Calculated properties

With r2SCAN meta-GGA, we obtain for Ni2B (space group I4/mcm) (under uniaxial strain of +0.5% in the [001] direction) a mean density of states in a window of roughly ±0.2 eV centred on EF of 0.580 states/eV per atom, a total energy per atom referenced to zero strain of 0.200 meV per atom and a uniaxial tensile stress (negative in compression) of 1.477 GPa.
Calculations on cubic TiAl3 (+1.5% biaxial (001) strain at constant perpendicular cell length) with MN15-L yield a mean density of states in a window of roughly ±0.2 eV centred on EF of 0.556 states/eV per atom and an average electron speed at the Fermi level of 5.389 10⁵ m/s.
With r2SCAN meta-GGA, we obtain for In6PBi2Sb3 (space group Cm) (under uniaxial strain of +2% in the [001] direction) a longest Sb bond length in the first coordination shell of 2.944 angstrom and an avg. transverse strain εT of -0.570 %.
Calculations on C8H8Br4 (space group P2_1/c) (+2.25% biaxial (001) strain at constant perpendicular cell length) with rVV10 yield a computed smallest direct gap of 2.950 eV.
With PET-MAD-S 1.6 (machine-learned potential), we obtain for NaAuSe (space group P6_3/mmc) a K0 of 41 GPa.
With DFT (PBEsol), we obtain for ZnVO3 (space group C2/c) (ferromagnetic order) a mean density of states in a window of roughly ±0.4 eV centred on EF of 0.410 states/eV per atom, a degree of spin polarisation around EF of 90.13 % and a maximum site-projected spin moment of 1.344 μ_B.
With r2SCAN meta-GGA, we obtain for Hf2CoCu3Al2 (space group P3m1) a volume per atom of 14.7 Å³/atom.
Calculations on K2LiMoO3F3 (space group R3) with r2SCAN meta-GGA yield an electron band mass of 3.24 m_e.
With HSE06 hybrid DFT, we obtain for LuAsSb (space group P4/nmm) (remark: without LO-TO splitting) an ω_max(Γ) of 153 cm-1.
With PET-OMat-S (machine-learned potential), we obtain for V2PdAu (space group P4/mmm) (remark: without LO-TO splitting) an ω_max(Γ) of 215 cm-1.
Calculations on ε-TeI4 (biaxially strained by +1.2% in the (001) plane) with r²SCAN+D3(BJ) yield a volume per atom of 43.4 Å³/atom.
With DFT (PBEsol), we obtain for AgCo2AlTe4 (space group I-42m) (remark: not the ground state; doubtful) a lowest ω_opt(Γ) (< 0 if imaginary) of 35.49 cm-1.
With DFT-LDA, we obtain for SiC (space group P3m1) (biaxially strained by -1% in the (11-20) plane) a computed smallest direct gap of 2.859 eV. Measurements on unstrained SiC (cubic, F-43m) find a smallest direct gap of 6.0 eV (300 K).
With TASK, we obtain for RbInBiH (space group P3m1) a computed smallest direct gap of 0.700 eV.
With r²SCAN+D3(BJ), we obtain for BiTaO4 (space group C2/m) a volumetric mass density of 8.876 g/cm3, an average nearest-neighbor distance of 2.046 angstrom, a unit-cell parameter a of 10.54 angstrom, a b-axis lattice constant of 3.245 angstrom, a lattice parameter c of 6.053 angstrom and a conventional unit-cell parameter β of 124.9 degrees. As measured, BiTaO4 (phase not stated) has a density of 9.149 g/cm³ (from XRD lattice parameters).
Calculations on Ir4Pt6Ni2CuAu3 (space group P1) with HSE06 hybrid DFT yield a volume per atom of 14.6 Å³/atom.
With DFT (PBEsol), we obtain for Zr4Ir7Ge6 (space group Im-3m) (in the unit cell of Zr4Co7Ge6) a mean density of states in a window of roughly ±0.4 eV centred on EF of 0.238 states/eV per atom.
With SevenNet-l3i5 (machine-learned potential), we obtain for FeCo3 (space group I4/mmm) a lowest ω_opt(Γ) (< 0 if imaginary) of 147.5 cm-1.
With PET-MAD-S 1.6 (machine-learned potential), we obtain for Y3C2 (space group R-3m) (external pressure of 5 GPa) a volume per atom of 19.5 Å³/atom.
Calculations on AgBC4N4 (space group P-43m) with DFT-LDA yield a volume per atom of 17.9 Å³/atom.
Calculations on Tl2YBiS4 (space group Cmmm) (P2/m chemical order, 62% hetero-pairs) with HSE06 hybrid DFT yield a computed VBM–CBM gap of 0.00 eV.
With HISS, we obtain for MnFeZn2 (space group I4/mmm) (external pressure of 3 GPa) a computed VBM–CBM gap of 0.00 eV.
With PET-MAD-S 1.6+D3(BJ) (machine-learned potential), we obtain for demicheleite-(Br) (BiSBr) (biaxially strained by +3.6% in the (010) plane) a total energy per atom referenced to zero strain of 8.020 meV per atom and a mean biaxial stress (tension positive) of 1.151 GPa.
Calculations on TaW2S2Se4 (space group P3m1) with rev-vdW-DF2 yield a mean density of states in a window of roughly ±0.2 eV centred on EF of 0.442 states/eV per atom.
Calculations on Y2Ru2O7 (space group Fd-3m) (under uniaxial strain of -1.5% in the [001] direction) with HSE06 hybrid DFT (remark: doubtful: the cells may be in different spin or electronic states, so their differences needn't come from the stated change) yield a net spin moment of 0.00 Bohr magnetons per atom.
With r2SCAN meta-GGA, we obtain for Sr4Te3S (space group Pm-3m) (under uniaxial strain of +2% in the [001] direction) a computed VBM–CBM gap of 2.29 eV.
Calculations on ScNiGa5 (space group P4/mmm) with DFT (PBEsol) yield a K0 of 97 GPa.
With HLE17, we obtain for Ga2STe2 (space group Imm2) (+0.75% biaxial strain in the (100) plane) a reciprocal of the direction-averaged inverse hole effective mass of 0.643 m_e.
With mTASK, we obtain for BeHgSi2As4 (space group I-4) a computed smallest direct gap of 2.269 eV.
With optPBE-vdW, we obtain for Ru2NiAl (space group P4/mmm) a volume per atom of 13.1 Å³/atom.
Calculations on AuHg2GaTe4 (space group I-42m) with PET-OMat-S (machine-learned potential) yield a K0 of 37 GPa.
With r2SCAN meta-GGA, we obtain for CdZn4Se4Te (space group R3m) (+2% biaxial strain in the (0001) plane) a total energy per atom referenced to zero strain of 6.306 meV per atom and a mean biaxial stress (tension positive) of 2.061 GPa.